r2SCAN run on Zr₂CN (P4/nmm) finished: average DOS within approximately ±0.4 eV of the Fermi level = 0.211 states/eV per atom
r2SCAN run on SnSb2Se2Te2, sheet (remark: doubtful) finished: EA = 4.71 eV
PBE run on VTaO4 (I-4m2) finished: total magnetic moment per atom = 0.33 μB/atom
LDA run on Y₂CF (R3̄m) finished: ΔH_f = -1.73 eV/atom
AM05 run on Ir-Pt-Cu compound IrPt₂Cu₃ (P3m1) finished: average DOS within approximately ±0.4 eV of the Fermi level = 0.821 states/eV per atom, near-E_F spin polarization = -2.22 %, maximum local spin moment = 0.301 μB
PBEsol run on In2AsP (P-4m2) finished: calculated E_g = 0.00 eV
HSE06@PBE run on AsSbSe₂Te, two-dimensional (2D) nanosheet (remark: doubtful) finished: calculated lowest direct band-gap energy E_dir = 1.466 eV
PET-OMat-S (machine-learned potential) run on ordered Cd₀.₂₅Hg₀.₂₅Zn₀.₅Se (P3m1), superlattice with a 1 + 1 repeat finished: bulk modulus B_0 = 48 GPa
PBEsol run on Sr2HfTaO6 (P4/mmm), 2 + 2 superlattice finished: ΔH_f = -3.22 eV/atom
r2SCAN run on ordered PbSnTe₀.₅S₀.₅Se (P4/mmm), superlattice with a 2 + 2 repeat finished: average volume per atom = 29.1 Å^3/atom
LDA run on GaLiSeS (P2/c), superlattice with a 2 + 2 repeat finished: average volume per atom = 16.9 Å^3/atom
r2SCAN+D3(BJ)-ATM run on Y₂Te₂Se, two-dimensional (2D) nanosheet finished: ΔH_f = -1.73 eV/atom
PBEsol run on PtPdTe₂Se₂ (P3m1), superlattice with a 1 + 1 repeat finished: average DOS within approximately ±0.4 eV of the Fermi level = 0.385 states/eV per atom
PBEsol run on PdTeSe (P3m1) finished: length of lattice vector a = 3.901 Å, c = 4.867 Å, volumetric mass density = 8.104 g/cm^3, ⟨d_NN⟩ = 2.599 Å, average nearest-neighbor distance around Pd (CN = 6) = 2.612 Å
r2SCAN run on Ge2SbScSe5, sheet (remark: doubtful) finished: ionization potential = 4.96 eV
PBEsol run on Ta-V-Co compound TaVCo₆ (Cmmm), superlattice with a 1 + 1 repeat finished: average DOS within approximately ±0.4 eV of the Fermi level = 1.178 states/eV per atom, near-E_F spin polarization = -28.80 %, maximum local spin moment = 0.950 μB